DFT results

crystal; case; functional; remark; ¹⁷O quadrupole coupling constant (C_Q) [MHz]
low-density amorphous InGaZnO₄ (5.53 g/cm³); "O atom (bonded to 1 In and 2 Ga; 3.32 Å from the defect) at interstitial H (charge +1; as a hydroxyl; nearest metals Ga at 2.3 Å, In at 2.8 Å, In at 2.9 Å, In at 3.2 Å and In at 3.3 Å)"; HSE06 on r²SCAN geometries; "such values missed their lab check; a learned potential made the glass"; 4.75